Task: estimate the rev-vdW-DF2 result for IrCl(CO)3_ads + Si(CH3)3_ads → Ir(CO)3_ads + SiCl(CH3)3_ads over Ir(111).
Answer: d_TS(Ir-Cl), breaking bond 3.42 Å, length of the forming Cl-Si bond in the transition state 2.56 Å, ν_imag of the transition state (magnitude, slab frozen) 144 1/cm, net Bader charge on the adsorbate in the activated complex -0.19 e and change in forward activation energy on including zero-point energy -0.01 eV

Q: What does rev-vdW-DF2 give for the reaction IrCl* → Ir* + Cl* on Al/Ir-terminated IrAl(110)?
A: The d_TS(Ir-Cl), breaking bond is 3.01 Å, the ν_imag of the transition state (magnitude, slab frozen) is 75 1/cm, the net Bader charge on the adsorbate in the activated complex is -1.54 e and the change in forward activation energy on including zero-point energy is -0.01 eV.